Simulation summary

compound	symmetry	system	method	remark	result
monoclinic HfO2	-	hydrogen interstitial defect adjacent to substitutional carbon on the oxygen site, charge 0, spin 1/2, on the O site with 3 Hf at a mean 2.08 Å, about C1 symmetry, nucleus: O with 4 Hf at 2.16 to 2.28 Å, 2.88 Å from the atom with the most spin	PBEsol on HSE06 geometries	this charge is never the stable one; the sign means little, as η is near 1	quadrupole coupling eQVzz/h of ¹⁷O -0.74 MHz
wurtzite ZnO	-	substitutional nitrogen on the oxygen site, charge +1, spin 1, about C1 symmetry, nucleus: O with 4 Zn at 1.96 to 1.98 Å, 3.14 Å from the atom with the most spin	r²SCAN on HSE06 geometries	this charge is never the stable one	quadrupole coupling eQVzz/h of ¹⁷O -0.47 MHz; net spin on the atom (in its Voronoi cell) 0.036 electrons
hafnon (HfSiO4)	-	hydrogen interstitial defect adjacent to a missing hafnium atom, charge 0, spin 1/2, about C1 symmetry, nucleus: O with 1 Si at 1.70 Å and 1 Hf at 2.40 Å, with the most spin	r²SCAN on HSE06 geometries	this charge is never the stable one	quadrupole coupling eQVzz/h of ¹⁷O -13.3 MHz; net spin on the atom (in its Voronoi cell) 0.811 electrons
alpha-quartz SiO2	P3221	C on O's site, charge +1, spin 1/2, about C1 symmetry, nucleus: O with 2 Si at 1.61 Å, 2.84 Å from the atom with the most spin	r²SCAN on HSE06 geometries	this charge is never the stable one	quadrupole coupling eQVzz/h of ¹⁷O -5.02 MHz; net spin on the atom (in its Voronoi cell) 0.024 electrons
beta-Ga2O3	C2/m	P on O's site, charge 0, spin 1/2, on the O site with 3 Ga at a mean 1.91 Å, about Cs symmetry, nucleus: O with 3 Ga at 1.85 to 1.95 Å, 2.83 Å from the atom with the most spin, mean of 2 alike	r²SCAN on HSE06 geometries	this charge is never the stable one	quadrupole coupling eQVzz/h of ¹⁷O 5.10 MHz; net spin on the atom (in its Voronoi cell) 0.061 electrons
alpha-Al2O3	R-3c	substitutional magnesium on the aluminum site, charge 0, spin 1/2, about C1 symmetry, nucleus: O with 3 Al at 1.84 to 1.91 Å and 1 Mg at 2.10 Å, 2.68 Å from the atom with the most spin	r²SCAN on HSE06 geometries	-	quadrupole coupling eQVzz/h of ¹⁷O 3.22 MHz; net spin on the atom (in its Voronoi cell) 0.032 electrons
ordered Hf0.5Zr0.5O2	Pc	substitutional titanium on the hafnium site, polar orthorhombic phase, Hf and Zr in alternate (001) planes, charge -2, spin 1, about C1 symmetry, nucleus: O with 2 Zr at 2.11 to 2.18 Å, 1 Hf at 2.18 Å and 1 Ti at 2.19 Å, 2.19 Å from the atom with the most spin	r²SCAN on HSE06 geometries	-	quadrupole coupling eQVzz/h of ¹⁷O -1.11 MHz; net spin on the atom (in its Voronoi cell) 0.028 electrons
ZnGaInO4	P2/m	missing indium atom, Ga and Zn ordered in rows, charge 0, spin 1/2, on the In site with 6 O at a mean 2.19 Å, about C1 symmetry, nucleus: O with 1 O at 1.31 Å and 1 In at 2.41 Å, part of the defect and with the most spin	r²SCAN on HSE06 geometries	the state is in doubt; the sign means little, as η is near 1	quadrupole coupling eQVzz/h of ¹⁷O -14.2 MHz
m-ZrO2	-	substitutional arsenic on the oxygen site, charge +2, spin 1/2, on the O site with 3 Zr at a mean 2.09 Å, about C1 symmetry, nucleus: O with 3 Zr at 2.04 to 2.15 Å, 2.67 Å from the atom with the most spin	r²SCAN on HSE06 geometries	this charge is never the stable one	quadrupole coupling eQVzz/h of ¹⁷O -0.71 MHz; net spin on the atom (in its Voronoi cell) 0.043 electrons
sinoite (Si2N2O)	-	missing silicon atom adjacent to an oxygen antisite on the nitrogen site, charge 0, spin 1/2, about C1 symmetry, nucleus: O with 2 Si at 1.63 Å, part of the defect, 3.92 Å from the atom with the most spin	r²SCAN on HSE06 geometries	-	quadrupole coupling eQVzz/h of ¹⁷O -4.70 MHz; net spin on the atom (in its Voronoi cell) 0.000 electrons